Computed values

formula; symmetry; theory; result
GaIn₁₄Zn; Cmmm, orthorhombic; r2SCAN; "mean Bader atomic volume of zinc 20.3 Å^3; mean Bader atomic volume of indium 25.6 Å^3; mean Bader atomic volume of gallium 22.5 Å^3"
PtPdMg₂; I4/mmm, tetragonal; r2SCAN; "mean Bader atomic volume of magnesium 5.3 Å^3; mean Bader atomic volume of palladium 23.1 Å^3; mean Bader atomic volume of platinum 28.5 Å^3"
LaCu4Au; F-43m; r2SCAN; "mean Bader atomic volume of lanthanum 18.8 Å^3; mean Bader atomic volume of copper 13.5 Å^3; mean Bader atomic volume of gold 22.2 Å^3"
K2ThCl6; P21/c; r²SCAN+rVV10; "mean Bader atomic volume of potassium 21.4 Å^3; mean Bader atomic volume of thorium 19.8 Å^3; mean Bader atomic volume of chlorine 35.8 Å^3"
YPdIn5; P4/mmm; r2SCAN; "mean Bader atomic volume of yttrium 17.0 Å^3; mean Bader atomic volume of palladium 21.4 Å^3; mean Bader atomic volume of indium 25.0 Å^3"
LaPdCrO6; P-31c; r2SCAN; "mean Bader atomic volume of lanthanum 19.1 Å^3; mean Bader atomic volume of palladium 10.7 Å^3; mean Bader atomic volume of chromium 6.3 Å^3; mean Bader atomic volume of oxygen 13.2 Å^3"
Tc₇U₄Ge₆; Im-3m, cubic; r2SCAN; "mean Bader atomic volume of uranium 18.7 Å^3; mean Bader atomic volume of technetium 16.6 Å^3; mean Bader atomic volume of germanium 16.2 Å^3"
BaFe₂P₂O₈; P1, triclinic; r²SCAN+U; "mean Bader atomic volume of barium 24.4 Å^3; mean Bader atomic volume of iron 9.0 Å^3; mean Bader atomic volume of phosphorus 2.8 Å^3; mean Bader atomic volume of oxygen 14.2 Å^3"
RePr₂O₅; I4/m, tetragonal; r2SCAN; "mean Bader atomic volume of praseodymium 17.0 Å^3; mean Bader atomic volume of rhenium 13.2 Å^3; mean Bader atomic volume of oxygen 14.1 Å^3"
CuPd₉Cr₂; P4/mmm, tetragonal; r2SCAN; "mean Bader atomic volume of chromium 10.6 Å^3; mean Bader atomic volume of palladium 15.8 Å^3; mean Bader atomic volume of copper 11.3 Å^3"
SrSbO₃; P2₁/c, monoclinic; r2SCAN; "mean Bader atomic volume of strontium 16.6 Å^3; mean Bader atomic volume of antimony 12.1 Å^3; mean Bader atomic volume of oxygen 14.3 Å^3"
Ga₂AuPdBa; P4/nmm, tetragonal; r2SCAN; "mean Bader atomic volume of barium 25.2 Å^3; mean Bader atomic volume of palladium 24.4 Å^3; mean Bader atomic volume of gold 25.2 Å^3; mean Bader atomic volume of gallium 17.7 Å^3"
BaPd4Al8; I4/mmm; r2SCAN; "mean Bader atomic volume of barium 22.7 Å^3; mean Bader atomic volume of palladium 24.1 Å^3; mean Bader atomic volume of aluminum 12.7 Å^3"
Pd₅SrSb₃; Cmcm, orthorhombic; r2SCAN; "mean Bader atomic volume of strontium 21.3 Å^3; mean Bader atomic volume of palladium 19.8 Å^3; mean Bader atomic volume of antimony 23.6 Å^3"
WFeNdNaO₆; P2₁, monoclinic; r²SCAN+U; "mean Bader atomic volume of sodium 8.3 Å^3; mean Bader atomic volume of neodymium 15.5 Å^3; mean Bader atomic volume of iron 9.4 Å^3; mean Bader atomic volume of tungsten 8.6 Å^3; mean Bader atomic volume of oxygen 13.2 Å^3"
TmLiKF₅; P2₁/c, monoclinic; r2SCAN; "mean Bader atomic volume of potassium 18.1 Å^3; mean Bader atomic volume of lithium 3.0 Å^3; mean Bader atomic volume of thulium 11.4 Å^3; mean Bader atomic volume of fluorine 14.4 Å^3"
Sn₂AuPt; Pmmn, orthorhombic; r2SCAN; "mean Bader atomic volume of platinum 22.6 Å^3; mean Bader atomic volume of gold 25.4 Å^3; mean Bader atomic volume of tin 19.8 Å^3"
Rb₂Te₅; C2/m, monoclinic; r²SCAN+rVV10; "mean Bader atomic volume of rubidium 29.2 Å^3; mean Bader atomic volume of tellurium 42.7 Å^3"
NaCl-type cerium monoxide; -; r²SCAN+U; "mean Bader atomic volume of cerium 20.0 Å^3; mean Bader atomic volume of oxygen 12.5 Å^3"
Tl2SeO4; Pnma; r2SCAN; "mean Bader atomic volume of thallium 29.0 Å^3; mean Bader atomic volume of selenium 8.3 Å^3; mean Bader atomic volume of oxygen 16.5 Å^3"
MgCa₂Ge₂; P4/mbm, tetragonal; r2SCAN; "mean Bader atomic volume of calcium 15.0 Å^3; mean Bader atomic volume of magnesium 13.4 Å^3; mean Bader atomic volume of germanium 38.4 Å^3"
NbPd2Ge3; Pmc21; r2SCAN; "mean Bader atomic volume of niobium 14.4 Å^3; mean Bader atomic volume of palladium 17.4 Å^3; mean Bader atomic volume of germanium 16.4 Å^3"
Ga₂Nb₂Ta; P4/mbm, tetragonal; r2SCAN; "mean Bader atomic volume of tantalum 18.4 Å^3; mean Bader atomic volume of niobium 15.8 Å^3; mean Bader atomic volume of gallium 16.5 Å^3"
Ag₂RbPO₄; I-42m, tetragonal; r2SCAN; "mean Bader atomic volume of rubidium 21.7 Å^3; mean Bader atomic volume of silver 19.6 Å^3; mean Bader atomic volume of phosphorus 2.9 Å^3; mean Bader atomic volume of oxygen 14.0 Å^3"
Sc₆SiTe₅; C2/m, monoclinic; r2SCAN; "mean Bader atomic volume of scandium 12.5 Å^3; mean Bader atomic volume of silicon 32.3 Å^3; mean Bader atomic volume of tellurium 38.2 Å^3"
C₁₀H₂₀N₂O₈; Pc, monoclinic; r²SCAN+rVV10; "mean Bader atomic volume of carbon 6.8 Å^3; mean Bader atomic volume of hydrogen 4.3 Å^3; mean Bader atomic volume of oxygen 16.9 Å^3; mean Bader atomic volume of nitrogen 10.6 Å^3"
Bi₂Ag₃Cs₃; R-3m, rhombohedral; r²SCAN+rVV10; "mean Bader atomic volume of cesium 39.3 Å^3; mean Bader atomic volume of silver 29.5 Å^3; mean Bader atomic volume of bismuth 46.1 Å^3"
IrFeY₂O₇; Imma, orthorhombic; r²SCAN+U; "mean Bader atomic volume of yttrium 12.1 Å^3; mean Bader atomic volume of iron 7.7 Å^3; mean Bader atomic volume of iridium 11.7 Å^3; mean Bader atomic volume of oxygen 12.4 Å^3"
NaCuPdF6; P42nm; r²SCAN+U; "mean Bader atomic volume of sodium 7.5 Å^3; mean Bader atomic volume of copper 9.1 Å^3; mean Bader atomic volume of palladium 12.4 Å^3; mean Bader atomic volume of fluorine 13.8 Å^3"
Nb₇Se₁₂; C2/m, monoclinic; r²SCAN+rVV10; "mean Bader atomic volume of niobium 14.3 Å^3; mean Bader atomic volume of selenium 25.6 Å^3"
AgCsPSe₃; P2₁/c, monoclinic; r²SCAN+rVV10; "mean Bader atomic volume of cesium 37.7 Å^3; mean Bader atomic volume of silver 23.5 Å^3; mean Bader atomic volume of phosphorus 14.7 Å^3; mean Bader atomic volume of selenium 33.6 Å^3"
Gd₂Ba₂O₅; P4mm, tetragonal; r2SCAN; "mean Bader atomic volume of barium 25.9 Å^3; mean Bader atomic volume of gadolinium 16.4 Å^3; mean Bader atomic volume of oxygen 17.2 Å^3"